{"compound": "Cd2ZnS2Se", "space_group": "P3m1, trigonal", "system": "pressure: 1.5 GPa", "method": "DFT-PBEsol", "lowest Γ-point phonon frequency excluding acoustic modes (imaginary reported as negative) [1/cm]": 33.05}
{"compound": "Sr4Sn3O10", "space_group": "I4/mmm, tetragonal", "method": "DFT-HSE06", "volume [Å³ per atom]": 14.0}
{"compound": "Cs3Ag2I", "space_group": "P4/mmm, tetragonal", "method": "DFT-HSE06", "volume [Å³ per atom]": 49.0}
{"compound": "Pd2PtNi9", "space_group": "P4/mmm", "system": "on the lattice of Fe2PtNi9", "method": "v2-sregTM", "DOS near EF (about ±0.4 eV) [states/eV per atom]": 1.217, "degree of spin polarisation around EF [%]": -65.01, "highest spin moment of any atom [Bohr magnetons]": 0.748}